Simulation summary

When nickel interstitial migration in α-quartz GeO2 (singly positive, unpaired electrons: 1) is calculated with RPA+ on r²SCAN's orbitals (remark: this method missed its lab check), the ΔE_m ([0 0 1] direction) is 0.23 eV. When calcium interstitial migration in AlN (aluminum nitride) (doubly positive) is calculated with r²SCAN, the ΔE_m for migration in the (0 0 1) plane is 0.72 eV and the 3D migration energy E_m (upper bound) is 2.07 eV. When helium interstitial migration in ordered zinc-blende As2GaIn (net charge 0) is calculated with r²SCAN, the ΔE_m for migration in the (0 0 1) plane is 0.48 eV. We ran r²SCAN on magnesium interstitial migration in GaSb (gallium antimonide) (doubly positive) and found that its barrier to long-range migration in three dimensions is 0.66 eV. When magnesium interstitial migration in MgB4 (magnesium boride) (Pnma, No. 62) (path: the easiest) is calculated with r²SCAN on a learned potential's paths, the activation barrier for hopping is 0.32 eV. When titanium interstitial migration in GaN (gallium nitride) (doubly positive, unpaired electrons: 2) is calculated with RPA+ on r²SCAN's orbitals (remark: If the spin changes on the way, to 0 unpaired electrons, the barrier in r2SCAN could be as low as 1.26 eV; If the spin changes on the way, to 0 unpaired electrons, the barrier in HSE06 could be as low as 1.52 eV; this method missed its lab check), the ΔE_m for migration in the (0 0 1) plane is 2.13 eV. We ran CCSD(T) embedded in RPA+ on vacancy-mediated bromine self-diffusion in CsCl-type BrCs (singly positive) (remark: not checked against measurements) and found that its energy barrier of the shortest elementary jump (4.33 Å) is 0.33 eV. When Sb migration by the interstitial mechanism in HfSiO4 (I41/amd) (zircon-type, charge +3) is calculated with r²SCAN, the barrier to migration in the [0 0 1] direction is 1.80 eV and the 3D migration energy E_m (upper bound) is 2.40 eV. When Sb migration by the interstitial mechanism in ZrSiO4 (I41/amd) (zircon-type, charge -1) is calculated with r²SCAN, the barrier to migration in the [0 0 1] direction is 0.39 eV and the 3D migration energy E_m (upper bound) is 1.16 eV. We ran HSE06 on arsenic interstitial migration in ZnSe (zinc selenide) (singly positive) (remark: this method missed its lab check) and found that its E_mig for diffusion in three dimensions is 0.71 eV. We ran HSE06 on indium interstitial migration in ordered ferroelectric HfO4Zr (singly positive) (remark: this method missed its lab check) and found that its ΔE_m ([1 0 0] direction) is 1.36 eV. We ran RPA+ on HSE06's orbitals on Hf migration by the interstitial mechanism in SiGe (ordered zinc-blende, charge 0, unpaired electrons: 2) (remark: If the spin changes on the way, to 0 unpaired electrons, the barrier in HSE06 could be as low as 1.75 eV; The program warned of gap_may_close) and found that its E_mig for diffusion in three dimensions is 1.96 eV. When diffusion of the C_N-Va_N complex in zinc-blende BN (net charge 0) is calculated with r²SCAN (remark: this method missed its lab check), the E_mig for diffusion in three dimensions is 7.31 eV. When chlorine interstitial migration in garnet Al5O12Y3 (singly positive) is calculated with r²SCAN, the barrier to long-range migration in three dimensions is 1.30 eV. We ran HSE06 on As migration by the interstitial mechanism in MoS2 (P63/mmc) (bulk 2H, charge 0, unpaired electrons: 1) (remark: r2SCAN's barrier changed by -0.16 eV from the smaller supercell to the larger, so it may not be converged in the cell's size; By r2SCAN's final energies the form with 3 unpaired electrons is 0.04 eV lower, but its own barrier failed a test) and found that its ΔE_m for migration in the (0 0 1) plane is 0.19 eV. We ran r²SCAN on a learned potential's paths on aluminum interstitial migration in intermetallic TiAl3 (I4/mmm, No. 139) (path: the easiest) and found that its activation barrier for hopping is 0.92 eV. We ran RPA+ on r²SCAN's orbitals on vacancy-mediated oxygen self-diffusion in θ-Al2O3 (doubly positive) (remark: not checked against measurements) and found that its activation barrier for one jump of 2.70 Å (third-shortest jump length) is 2.73 eV. When tungsten interstitial migration in polar orthorhombic HfO2 (doubly positive) is calculated with r²SCAN, the barrier to migration in the [1 0 0] direction is 2.72 eV, the upper bound on the migration barrier in the (0 1 0) plane is 3.25 eV and the 3D migration energy E_m (upper bound) is 3.98 eV. We ran RPA+ on r²SCAN's orbitals on Mg migration by the interstitial mechanism in SnO2 (rutile, charge +2) (remark: this method missed its lab check) and found that its ΔE_m ([0 0 1] direction) is 0.30 eV. When diffusion of the S_P-Va_P complex in InP (indium phosphide) (net charge 0) is calculated with HSE06 (remark: this method missed its lab check), the E_mig for diffusion in three dimensions is 2.20 eV. When iron interstitial migration in bulk 2H-S2W (net charge 0, unpaired electrons: 2) is calculated with RPA+ on HSE06's orbitals (remark: HSE06's gap at that k-point is only 0.33 eV in one structure, and the RPA is unsure at small gaps; The program warned of gap_may_close; this method missed its lab check), the ΔE_m for migration in the (0 0 1) plane is 0.67 eV. When diffusion of the Cl_O-Va_O complex in anatase O2Ti (triply positive) is calculated with r²SCAN (remark: The r2SCAN search in 96 sites also met a path whose top is at only about 1.5 eV), the barrier to long-range migration in three dimensions is 1.84 eV and the highest transition state energy for dopant hopping is 1.31 eV. When Co migration by the interstitial mechanism in EuCo2P2 (I4/mmm) (path: the easiest) is calculated with r²SCAN on a learned potential's paths, the activation barrier for hopping is 0.47 eV. When Ca migration by the vacancy mechanism in Ca6AuIn2 (P42/mnm) (path: the easiest) is calculated with r²SCAN on a learned potential's paths, the activation barrier for hopping is 0.75 eV. We ran HSE06 on C migration by the interstitial mechanism in Ga2O3 (β-phase, charge 0) (remark: this method missed its lab check) and found that its ΔE_m ([0 1 0] direction) is 1.78 eV. When cobalt interstitial migration in zinc-blende AsB (net charge 0, unpaired electrons: 1) is calculated with HSE06, the barrier to long-range migration in three dimensions is 1.40 eV. When silver interstitial migration in tetragonal O3SrTi (singly positive) is calculated with RPA+ on r²SCAN's orbitals (remark: this method missed its lab check), the E_mig for diffusion in three dimensions is 1.34 eV. When fluorine interstitial migration in ordered crystalline GaInO4Zn (singly negative) is calculated with CCSD(T) embedded in RPA+ (remark: this method missed its lab check), the ΔE_m ([0 1 0] direction) is 1.07 eV. We ran r²SCAN on Zn migration by the interstitial mechanism in SiC (4H, charge +2) (remark: this method missed its lab check) and found that its ΔE_m for migration in the (0 0 1) plane is 1.33 eV. When Fe migration by the interstitial mechanism in Y2O3 (Ia-3) (bixbyite, charge +3, unpaired electrons: 5) is calculated with HSE06, the barrier to long-range migration in three dimensions is 1.49 eV. We ran r²SCAN on diffusion of the Ga_Zr-Va_Zr complex in rock-salt NZr (remark: The lowest form has the vacancy as far from the guest as the definition allows, so they may repel, and be kept together only by the definition) and found that its barrier to long-range migration in three dimensions is 3.35 eV and its highest transition state energy for dopant hopping is 0.87 eV. We ran r²SCAN on gold interstitial migration in AlAs (aluminum arsenide) (singly negative) and found that its E_mig for diffusion in three dimensions is 0.79 eV.